When interstitial C near the interface of SiO2 on the polar faces of 4H-SiC (4.5 Å into the amorphous SiO2 from interface 2, the C face, (000-1), of 4H-SiC against SiO2, bonded to 1 O + 1 Si at charge +2, bonded to 1 O + 2 Si at charge -2) is calculated with HSE06 hybrid DFT (remark: one site in one model; includes a wider rearrangement of the stack; this method missed its lab check), the fixed-geometry +1 → 0 level above the valence-band edge of 4H-SiC is 1.61 eV, the reorganisation energy released in charge state 0 after vertical charge transition from +1 is 1.14 eV and the total mass-weighted displacement, +1/0 is 1.5 amu^½ Å.